First-principles data

r²SCAN+U run on orthorhombic CuPbTe2O7 (space group #57) finished: net magnetization = 0.00 μ_B/atom
DFT-HSE06 run on MnNbO3 (space group P-1) finished: calculated minimum direct band gap = 1.84 eV
r²SCAN+rVV10 run on tetragonal SnCdNa2S4 (space group #82) finished: compression modulus = 27 GPa
DFT-r2SCAN run on Pd2CuAg5 (space group Pbam) finished: real permittivity ε′ at 633 nm = -9.4, imaginary part of the dielectric constant at a wavelength of 633 nm = 12
DFT-r2SCAN run on BaGa2GeS6 (space group P1) finished: avg. Bader charge (Ba) = 1.60 e, avg. Bader charge (Ga) = 1.30 e, avg. Bader charge (Ge) = 1.42 e, avg. Bader charge (S) = -0.94 e
DFT-r2SCAN run on tetragonal Sn4Ag3PtSr2 (space group #115) finished: reflectance at 450 nm = 43 %, reflectance at 550 nm = 49 %, reflectance at 633 nm = 62 %, reflectance at 650 nm = 64 %
DFT-r2SCAN run on Cs3IO5 (space group Cmcm) finished: hull distance = 0.0 meV/atom, atomization energy per atom = 3.19 eV per atom, crystal density = 5.05 g/cm3, formation energy E_f calculated with spin–orbit coupling (SOC) = -1.236 eV per atom
DFT-r2SCAN run on orthorhombic PtFe (space group #51) finished: L* = 82, CIELAB a* = -2, b* = 2, C* value in CIELAB color space = 3
DFT-r2SCAN run on hexagonal CuNiLa2Ge2 (space group #187) finished: mean atomic volume = 21.7 A^3/atom
DFT-r2SCAN run on monoclinic Hf4Ca3SrO12 (space group #6) finished: E_form = -3.65 eV per atom
r²SCAN+U shifted to the HSE06 gap run on TlMn2SnO6 (space group P1) finished: calculated absorption onset relative to the band gap = 0.69 eV, direct absorption onset at α = 10 μm⁻¹ = 2.11 eV, linear absorption coefficient (direct transitions, 589 nm) = 9.9 per μm, ideal PCE at 0.5 μm absorber thickness (direct transitions only) = 17.4 %
DFT-r2SCAN run on NiPt5 (space group P4/mmm) finished: electron occupation of the 3d subshell per nickel atom = 8.7, E_F-referenced center of mass of the occupied Ni 3d partial DOS = -2.27 eV, electron occupation of the 5d subshell per platinum atom = 8.9, E_F-referenced center of mass of the occupied Pt 5d partial DOS = -3.43 eV